Crystal	Case	Method	Remark	¹⁷O C_Q [MHz]
InGaZnO$_{4}$ with an amorphous structure	O atom (bonded to 3 In and 1 Zn; 3.35 Å from the defect) at interstitial H (charge -1; as a hydroxyl; nearest metals Ga at 2.4 Å, In at 2.6 Å, Ga at 2.7 Å, Zn at 2.8 Å and In at 3.3 Å)	HSE06 on r2SCAN geometries	such values missed their lab check; a learned potential made the glass; it may ionize in a larger cell; metals trap two of the electrons, and in HSE06 such forms are almost never as stable as charge +1	3.91